Computed values

Crystal; Symmetry; Case; Theory; Remark; ω_max(Γ) [cm^-1]
trigonal Nb2 Pt1 S8 Ti1; P3m1; +2.4% biaxial strain in (0001), no Poisson relaxation; rVV10; without LO-TO splitting; 354
AgZrZn2; P4/mmm; -; HSE06; without LO-TO splitting; 191
Rb2NaInF6; I4/m; -; revPBE0; "doubtful; without LO-TO splitting"; 492
orthorhombic Cs1 H2 Pt1; Cmcm; -; r2SCAN; without LO-TO splitting; 1725
orthorhombic Bi4 Sb1 Sc5; Immm; -; PET-OMAD-S (machine-learned potential); without LO-TO splitting; 210
trigonal Ag2 Se2 Sr1; P-3m1; -; PBEsol; without LO-TO splitting; 166
tetragonal Al1 Ba1 Ga1 Se4; P4/nbm; (001) plane strained biaxially by +1.5%; PBEsol; without LO-TO splitting; 391
rhombohedral Cl6 Mg1 Sn1; R-3; -; HSE06; without LO-TO splitting; 317
cubic ordered Sr0.5Ca0.5In2O4; F-43m; -; MACE-MPA-0 (machine-learned potential); without LO-TO splitting; 573
trigonal Bi1 Hf1 La1 O6; P312; -; PBEsol; without LO-TO splitting; 624
trigonal ordered Mg0.125Hg0.875S0.125Se0.875; P3m1; at the lattice parameters of MgCd7SSe7; r2SCAN; without LO-TO splitting; 297
MgSnSeO6; P312; -; LDA; without LO-TO splitting; 667
ZnTlAlSe3Te; P1; -1.5% biaxial strain in the (001) plane; PET-MAD-S 1.6 (machine-learned potential); without LO-TO splitting; 352
Mg2HgSTe2; Imm2; -; PBEsol; without LO-TO splitting; 323
tetragonal K1 Li1 Se2 Zn1; I-4m2; -; PET-OMAD-S (machine-learned potential); without LO-TO splitting; 386
tetragonal Mg2 Sc1 Sn1; P4/mmm; +2.4% biaxial strain in (001), no Poisson relaxation; HSE06; without LO-TO splitting; 258